Calculated properties

r2SCAN on HSE06 geometries predicts that Al on Hf's site next to a vacancy of O in HfO2 in Pca21 (charge +2, spin 1/2, on the O site with 4 Hf at a mean 2.18 Å, about C1 symmetry, nucleus: Hf with 7 O at 2.04 to 2.50 Å, 2.5 Å from the atom with the most spin) (remark: the electron may be partly the host's own; the isotropic part lacks core polarization) has an isotropic ¹⁷⁷Hf hyperfine coupling a of -8.58 MHz and an axial ¹⁷⁷Hf hyperfine coupling b (A∥ = a + 2b) of 0.36 MHz.